{"compound": "LaPd6Sn", "space_group": "P4/mmm", "method": "DFT-r2SCAN", "cell volume per atom [Å3/atom]": 17.3}
{"compound": "SrZn12", "space_group": "Fm-3c", "method": "r2SCAN, harmonic", "min. optical phonon freq. at Γ (DFT-r2SCAN, neg. if imag.) [1/cm]": 74, "maximum Γ-point phonon frequency ω_max (r²SCAN, no non-analytic term correction) [1/cm]": 238, "lowest wavenumber of the cell-doubling phonons calculated with r2SCAN (negative if imaginary) [1/cm]": 57, "phonon ω_min (r2SCAN, negative if imaginary, else 0) [1/cm]": 0, "maximum phonon wavenumber at the r2SCAN level [1/cm]": 238, "first moment of the normalized r2SCAN phonon density of states [1/cm]": 139}
{"compound": "Hg2Zr8N7", "space_group": "P-3m1", "method": "DFT-r2SCAN", "shear modulus μ [GPa]": 97, "Young's modulus [GPa]": 249}
{"compound": "Y3MoO6", "space_group": "R-3", "method": "r2SCAN+U", "bulk modulus B [GPa]": 159}
{"compound": "Cs3Bi7O9Te3", "space_group": "P63", "method": "DD-RSH-CAM with r2SCAN's spin-orbit coupling", "calculated bandgap energy [eV]": 2.23}
{"compound": "(110) Ca7Mn8Si17O48 surface", "space_group": "P1", "method": "r2SCAN+U", "surface energy γ [J/m^2]": 0.76}
{"compound": "(310) Na3In2(PO4)3 surface", "space_group": "C2/c", "method": "DFT-r2SCAN", "surface energy γ [J/m^2]": 0.76}
{"compound": "Ba4Sr4Y4Al3SiO17N2F", "space_group": "Cm", "method": "DFT-r2SCAN", "calculated density [g/cc]": 5.51, "E_coh per atom [eV/atom]": 6.12}
{"compound": "Sc4Hf2N5", "space_group": "C2/m", "method": "DFT-r2SCAN", "formation energy from the elements [eV/atom]": -1.95}
{"compound": "Ca2Zr10Bi2N5", "space_group": "I-4m2", "method": "DFT-r2SCAN", "cell volume per atom [Å3/atom]": 19.2}
{"compound": "Y5IrTe4", "space_group": "C2/m", "method": "DFT-r2SCAN", "formation energy from the elements [eV/atom]": -1.47}
{"compound": "Nb2MoO6(SO4)2", "space_group": "R-3", "method": "G0W0@r2SCAN", "calculated electronic energy gap E_g in the G0W0 approximation [eV]": 3.26}
{"compound": "Rb2CrO4 (rubidium chromate)", "space_group": "Pnma", "method": "r2SCAN+U", "shear modulus μ [GPa]": 14, "Young's modulus [GPa]": 36}
{"compound": "(001) AgNb2F12 surface", "space_group": "P-1", "method": "HSE06, as a correction to r2SCAN+rVV10", "HSE06 ionisation potential (IP) [eV]": 10.66, "E_vac − E_CBM (HSE06, most stable face) [eV]": 7.42}
{"compound": "ordered ZnSn0.5Ge0.5N2", "space_group": "Pc", "method": "DD-r2SCANH with spin-orbit coupling", "calculated bandgap energy [eV]": 2.45}
{"compound": "Ge3Sb2O9", "space_group": "P63/m", "method": "DFT-r2SCAN", "formation energy from the elements [eV/atom]": -1.65}
{"compound": "(211) Na3CuCdMo3O12 surface", "space_group": "Ia-3", "method": "DFT-r2SCAN", "remark": "perhaps lowered by a distortion", "surface energy γ [J/m^2]": 0.55}
{"compound": "ScSbS3", "space_group": "P21/m", "method": "a fit to the RPA's screening (on r2SCAN's bands)", "range-separation parameter of the model dielectric function [Å⁻¹]": 1.25}
{"compound": "chalcopyrite LiGaTe2", "space_group": "I-42d", "system": "Zn on Ga's site", "method": "r2SCAN, against HSE06's band edges", "remark": "with a trapped carrier that spread in a larger cell", "energy of the defect's acceptor level (E_VBM = 0) [eV]": 0.35, "deepest defect transition level, from the nearer of the VBM and CBM [eV]": 0.35}
{"compound": "YScN2", "space_group": "R-3m", "method": "DFT-HSE06", "calculated bandgap energy [eV]": 0.94}
{"compound": "(21-30) Ca2ThF6 surface", "space_group": "P63/mmc", "method": "r2SCAN+rVV10", "surface energy γ [J/m^2]": 0.67}
{"compound": "Ni3Ga2Te2", "space_group": "R-3m", "method": "DFT-r2SCAN", "magnetic moment [μB per atom]": 0.00}
{"compound": "Er8AgAl7O24", "space_group": "P-1", "system": "NSP calculation", "method": "r2SCAN0", "calculated density [g/cc]": 8.25}
{"compound": "(114) Sc5Zr2Ta3Os10 surface", "space_group": "I4/mmm", "method": "DFT-r2SCAN", "surface energy γ [J/m^2]": 3.10}